DFT results

Calculations on Rb2FeAuF6 (space group I4/m) with r²SCAN+U yield a magnetic moment per atom of 0.00 Bohr magnetons per atom. Calculations on zinc chloride (space group Pa-3) with DFT (r2SCAN) yield a volumetric mass density of 3.95 g/cm³, an energy above the lowest-energy combination of other phases of 191 meV per atom and a cohesive energy E_c of 2.55 eV per atom. As measured, ZnCl2 (phase not stated) has a density of 2.9 g/cm³ (298 K) and a cohesive energy of 2.73 eV per atom (heats of formation). With DFT-PBE, we obtain for AgMnF4 (space group P2_1/c) a largest atomic magnetic moment of 3.20 μ_B, a saturation magnetic polarisation J_s of 0.53 T and a magnetic energy difference ΔE = E_other − E_FM (lowest-energy other order) of 1 meV per magnetic atom. Calculations on FeCuP (space group P4/nmm) with DFT (r2SCAN) yield a magnetic moment per atom of 0.00 Bohr magnetons per atom. Calculations on thallium(I) nitrate (space group Pmmn) with DFT (r2SCAN) yield a magnetic moment per atom of 0.00 Bohr magnetons per atom. With DFT (r2SCAN), we obtain for Yb2O3 (space group R-3c) a volumetric mass density of 9.51 g/cm³, an energy above the lowest-energy combination of other phases of 68 meV per atom and a cohesive energy E_c of 5.91 eV per atom. When Yb2O3 (Ia-3) is measured, the density is 9.215 g/cm³. Calculations on Ta2AsTe2 (space group R3m) with DFT (r2SCAN) yield a V/N of 24.0 Å^3/atom. With DFT-PBE, we obtain for Ta2Fe (space group Fddd) a magnetic moment per atom of 0.19 Bohr magnetons per atom. With DFT (r2SCAN), we obtain for LaY3O6 (space group R-3m) a V/N of 15.4 Å^3/atom. With r²SCAN+U+rVV10, we obtain for CoWI5 (space group Ama2) a largest atomic magnetic moment of 2.57 μ_B, a saturation magnetic polarisation J_s of 0.00 T and a magnetic energy difference ΔE = E_other − E_FM (lowest-energy other order) of -109 meV per magnetic atom. With DFT (r2SCAN), we obtain for V2Fe3Ni9P7 (space group P-6) (remark: the magnetic order is undecided) a largest atomic magnetic moment of 2.07 μ_B, a saturation magnetic polarisation J_s of 0.19 T, an absolute DOS spin polarization at E_F of 9 % and a magnetic energy difference ΔE = E_other − E_FM (lowest-energy other order) of -9 meV per magnetic atom. Calculations on BaBi2S4 (space group R-3m) with r²SCAN+rVV10 yield a volumetric mass density of 5.84 g/cm³, an energy above the lowest-energy combination of other phases of 138 meV per atom and a cohesive energy E_c of 3.75 eV per atom.